formula	case	functional	remark	result
ZnEt2 adsorbed on Ge(100)-(2×1), with one OH and one H on each dimer, and every OH on the same side of the row	adsorbed as the whole molecule, 0.78 per square nanometre	r2SCAN+rVV10	at best metastable, as a reacted form is lower in r2SCAN+rVV10	shortest bond from adsorbate Zn to surface O 2.25 Å; largest change in Zn–C bond distance upon adsorption 0.024 Å
ZnEt2 adsorbed on bare rutile SnO2(110)	adsorbed as the whole molecule, 0.78 per square nanometre	r2SCAN+rVV10	the gap nearly closes, so it's sensitive to the cell and method; at best metastable, as a reacted form is lower in r2SCAN+rVV10	shortest bond from adsorbate Zn to surface O 2.02 Å; largest change in Zn–C bond distance upon adsorption 0.174 Å; largest adsorption-induced change in C-C bond length -0.040 Å; largest change in C–H bond distance upon adsorption 0.015 Å